r2SCAN predicts that a Ga atom (bonded to 5 O; 2.59 Å from the defect) at an O vacancy (charge +2; the missing O was bonded to 3 Ga; nearest metals Ga at 2.6 Å, Ga at 2.7 Å, Ga at 2.8 Å, Ga at 3.0 Å and Ga at 3.4 Å) in non-crystalline Ga-Zn oxide of metal composition Ga:Zn = 5:1 (remark: not checked against measurements; a learned potential made the glass; without the cell's charged background, about 0.2 eV higher per unit of positive charge; with the core hole its sign may differ) has an initial-state Ga 1s binding-energy shift (relative to its element's mean in the defect-free film) of 0.55 eV and an initial-state Ga 1s binding-energy shift (relative to the same atom without the defect) of 0.23 eV.
rev-vdW-DF2//r2SCAN+rVV10 gives the etch step Br2(g) → Br (on 1 Hf and 1 O) + Br (on 1 Hf) (Br2 breaking its Br-Br bond) on amorphous HfO2 with an unpassivated surface (1.19 nm² cell) (remark: not checked against measurements; a lower path may exist; one patch of a glass that a learned potential made) an activation barrier (from the start of the path) of 0.25 eV, a transition-state energy (relative to the separated reactants) of -0.69 eV, a reverse barrier of 0.14 eV and an overall barrier (largest rise from any state to a later one) of 0.25 eV.
LAK with a full core hole on r2SCAN geometries gives an O atom (neighbours Zn at 1.90 Å (which has 2 O), Zn at 1.96 Å (4 O), Zn at 2.03 Å (5 O), Zn at 2.08 Å (4 O); 2.83 Å from the defect) at an O vacancy (charge 0; the missing O was bonded to 1 In and 2 Zn; nearest metals Zn at 1.2 Å, In at 1.8 Å, Zn at 2.5 Å, Zn at 3.3 Å and Zn at 3.3 Å) in amorphous multicomponent oxide with In, Ga and Zn cations in a mole ratio of 2:1:3 (remark: such values missed their lab check; a learned potential made the glass) a shift of the onset of the O K-edge absorption (relative to the same atom without the defect) of -0.40 eV and a shift of the centroid of the O K-edge absorption (relative to the same atom without the defect) of 0.00 eV.
LAK ΔSCF on r2SCAN geometries gives an O atom (bonded to 1 Si at 1.59 Å and 1 Ti at 1.88 Å with an angle of 148°; 3.2 Å from the defect's centre; 2.1 Å into the amorphous SiO2 from the electrode's outer plane) at O on N's site (in the electrode's outer plane) in a stack of a-SiO2 between two TiN(001) contacts (1.7 extra O/nm²) (remark: atoms' shifts narrowly missed their lab check; one small model of the interface) a core-level O 1s binding-energy shift (relative to the same atom without the defect) of 0.06 eV.